First-principles data

[rev-vdW-DF2] reaction of adsorbed H₂O with adsorbed O to give 2 adsorbed OH on Cu(111): dTS(O-H), breaking bond = 1.38 Å, H-O bond length in the transition state (forming bond) = 1.11 Å, magnitude of the imaginary vibrational wavenumber at the saddle point, slab kept rigid = 377 cm⁻¹, net QTAIM charge on the adsorbate in the transition state = -1.08 e, zero-point energy correction to the forward activation energy = -0.09 eV